DFT results

ZrPdSi (space group Pnma), (001) surface; r²SCAN; workfunction: 4.15 eV
ZnPtCa (space group Pnma, No. 62), (100) face; r²SCAN; workfunction: 2.54 eV
Co3Ge2 (space group R-3m), (10-11) surface; r²SCAN; workfunction: 4.68 eV
Al2PdSr2 (space group C2/c, No. 15), (310) face; r²SCAN; workfunction: 3.12 eV
Mo4Ta3 (space group I4/mmm, No. 139), (107) face; r²SCAN; workfunction: 4.65 eV
Y6C2N (space group C2/m), (40-1) surface; r²SCAN; workfunction: 3.21 eV
Tc2NbZr (space group Fm-3m, No. 225), (110) face; r²SCAN; workfunction: 4.29 eV
Al2NbTi3 (space group P-3m1, No. 164), (01-12) face; r²SCAN; workfunction: 4.14 eV
Ga3CuTa2 (space group P63/mmc, No. 194), (21-30) face; r²SCAN; workfunction: 4.35 eV
TaHfN (space group P4/nmm, No. 129), (001) face; r²SCAN; workfunction: 2.96 eV
NiAs-type titanium monosulfide, (10-12) face; GGA-PBEsol; workfunction: 3.62 eV
hexagonal Sb2Te, (01-11) face; r2SCAN+rVV10; workfunction: 4.28 eV
SnAgCu2 (space group P63/mmc, No. 194), (10-13) face; r²SCAN; workfunction: 4.60 eV
CsCl-type ZnSc, (111) face; r2SCAN+rVV10; workfunction: 3.47 eV
LuNiO3 (space group Pnma), (111) surface; r²SCAN; workfunction: 5.98 eV
dititanium nitride (Ti2N) (space group P-31m, No. 162), (11-22) face; r²SCAN; workfunction: 3.27 eV
Al3Pt2 (space group P-3m1, No. 164), (0001) face; r2SCAN+rVV10; workfunction: 4.35 eV
Zn4Ni (space group I4/m, No. 87), (110) face, ISPIN = 1; r²SCAN; workfunction: 3.76 eV
Cu3IrMg2 (space group R-3m, No. 166), (01-15) face; GGA-PBEsol; workfunction: 4.29 eV
Cr5Si (space group P-3m1), (01-11) surface; r²SCAN; workfunction: 3.87 eV
SrInBi2 (space group P4/nmm), (201) surface; r2SCAN+rVV10; workfunction: 3.77 eV
Nb7B6C3 (space group Cmmm), (131) surface; r²SCAN; workfunction: 4.00 eV
Hf5O2 (space group C2/c, No. 15), (510) face; r²SCAN; workfunction: 3.85 eV
AuRh (space group P4/mmm, No. 123), (101) face; r2SCAN+rVV10; workfunction: 5.39 eV
AuPd (space group R-3m, No. 166), (01-12) face; RPBE; workfunction: 5.13 eV
Sc4GeN3 (space group P63/mmc, No. 194), (10-12) face; r2SCAN+rVV10; workfunction: 3.15 eV
orthorhombic nickel germanide, (001) face, ISPIN = 1; r²SCAN; workfunction: 4.55 eV
GaSr3O (space group Pm-3m, No. 221), (221) face; r²SCAN; workfunction: 2.60 eV
Sc2NiIr5B2 (space group P4/mbm), (110) surface, no spin; r²SCAN; workfunction: 4.50 eV
ReNb4 (space group R-3m, No. 166), (11-26) face; r²SCAN; workfunction: 3.78 eV
Al5Ir (space group I4/mcm, No. 140), (100) face; r²SCAN; workfunction: 4.28 eV
AuCs4 (space group Cmmm, No. 65), (130) face; r2SCAN+rVV10; workfunction: 2.00 eV